Simulation summary

ilmenite-type zinc metagermanate (R-3, #148), at 600 K
functional: r2SCAN meta-GGA
median free path ℓ of the phonons that carry heat: 16 nm
κ-weighted median phonon speed: 3.7 km s⁻¹
median τ of heat-carrying phonons: 4.1 ps

AuInS (P21/c), at 600 K
functional: r2SCAN meta-GGA
median free path ℓ of the phonons that carry heat: 45 nm
κ-weighted median phonon speed: 1.6 km s⁻¹
median τ of heat-carrying phonons: 24 ps